Computed values

PBEsol ΔSCF on r2SCAN geometries run on diamond-cubic Ge in Fd-3m, Ir on Ge's site, at the measured lattice, charge -1, atom: Ge with 1 Ir at 2.35 Å and 3 Ge at 2.44 to 2.49 Å, 2.3 Å from the defect (remark: such values missed their lab check; the ground state's spin is unsure; one k-point can split like atoms by about 0.3 eV; less sure, as charge may have moved towards the hole) finished: Ge 2p core-level shift (CLS) referenced to the ideal bulk crystal = -0.42 eV
PBEsol ΔSCF on r2SCAN geometries run on beta-Si3N4 in P63/m, Ge on Si's site next to a vacancy of N, charge +3, on the N site with 3 Si at 1.73 Å, atom: Ge with 3 N at 1.75 to 1.76 Å, part of the defect (remark: such values missed their lab check) finished: Ge 2p core-level shift with respect to Ge_Si in the 0 charge state = 2.16 eV
r2SCAN ΔSCF on HSE06 geometries run on pseudomorphic Si0.5Ge0.5 on Si(001), Ge atom (bonded to 2 Si at 2.40 to 2.65 Å and 2 Ge at 2.45 to 2.51 Å; 2.1 Å from the defect's centre; 4.6 Å into the Si0.5Ge0.5 from the interface) at a Ge vacancy (charge -2; 3.5 Å into the Si0.5Ge0.5 from the interface) in a stack (remark: atoms' shifts narrowly missed their lab check; one small model of the interface) finished: Ge 2p BE shift vs. the same atom without the defect = -0.85 eV
PBEsol ΔSCF on r2SCAN geometries run on cubic yttrium oxide, pair made of a Ge-for-Y substitution and a Ge-for-Y substitution, charge 0, on the Y site with 6 O at 2.25 to 2.33 Å and the Y site with 6 O at 2.28 Å, atom: Ge with 4 O at 1.77 to 1.82 Å, part of the defect (remark: such values missed their lab check) finished: Ge 2p core-level shift with respect to Ge_Y in the +1 charge state = -0.38 eV
r2SCAN ΔSCF on HSE06 geometries run on pseudomorphic Si0.75Ge0.25 on Si(001), Ge atom (bonded to 4 Si at 2.39 to 2.40 Å; 3.8 Å from the defect's centre; 6.2 Å into the Si0.75Ge0.25 from the other interface) at a Ge vacancy (charge 0; 7.6 Å into the Si0.75Ge0.25 from the interface) in a stack (remark: atoms' shifts narrowly missed their lab check; one small model of the interface) finished: Ge 2p XPS peak shift towards higher binding energy from the mean peak position inside defect-free Si0.75Ge0.25 = -0.11 eV
HSE06 ΔSCF on r2SCAN geometries run on 4H-silicon carbide in P63mc, no. 186, pair made of an As-for-Si substitution and a Ge-for-Si substitution, 4H polytype, charge +1, on the Si site with 4 C at 1.88 to 1.89 Å and the Si site with 4 C at 1.89 to 1.90 Å, atom: Ge with 4 C at 1.95 to 1.98 Å, part of the defect (remark: such values missed their lab check) finished: Ge 2p core-level shift with respect to Ge_Si in the 0 charge state = 0.45 eV
r2SCAN ΔSCF run on m-zirconia, pair made of a Ge-for-Zr substitution and a Ti-for-Zr substitution, charge -2, atom: Ge with 3 O at 1.92 to 2.02 Å, part of the defect (remark: such values missed their lab check) finished: Ge 2p core-level shift with respect to Ge_Zr in the 0 charge state = -2.05 eV, Ge 2p initial-state CLS vs. Ge_Zr (q = 0) = -2.00 eV, final-state relaxation contribution to the Ge 2p BE shift (reference: Ge on the Zr sublattice at charge 0) = -0.05 eV
HSE06 ΔSCF run on HfO2/SiO2 on Si0.75Ge0.25(001) strained to Si, Ge atom (bonded to 3 Si at 2.38 to 2.44 Å; 2.1 Å from the defect's centre; 3.1 Å into the Si0.75Ge0.25 from the Si0.75Ge0.25/SiO2 interface at the channel's upper face) at a Si vacancy (charge -2; 1.7 Å into the Si0.75Ge0.25 from the Si0.75Ge0.25/SiO2 interface at the channel's upper face) in a stack (remark: atoms' shifts narrowly missed their lab check; one small model of the interface; the alloy is an ordered stand-in; atoms move off their sites) finished: Ge 2p BE shift vs. the same atom without the defect = -1.49 eV
HSE06 ΔSCF run on GeO2/Ge(001) stack (structure 2), Ge atom (bonded to 3 Ge at 2.46 to 2.51 Å; 0.0 Å from the defect's centre; 2.0 Å into the Ge from the interface) at a Ge dangling bond (backed by three Ge) (charge -1; 2.0 Å into the Ge from the interface) in a stack (remark: atoms' shifts narrowly missed their lab check; one small model of the interface) finished: Ge 2p core-level binding-energy shift ΔEB from the average peak position inside the pristine germanium = -1.17 eV
r2SCAN ΔSCF run on hexagonal La2O3 in P-3m1, Ge on La's site next to Ge on La's site, charge -2, on the O site with 4 La at 2.37 to 2.45 Å, atom: Ge with 3 O at 1.83 to 2.10 Å, part of the defect (remark: such values missed their lab check) finished: Ge 2p core-level shift with respect to Ge_La in the +1 charge state = -1.53 eV, Ge 2p initial-state CLS vs. Ge_La (q = +1) = -1.29 eV, final-state relaxation contribution to the Ge 2p BE shift (reference: Ge on the La sublattice at charge +1) = -0.24 eV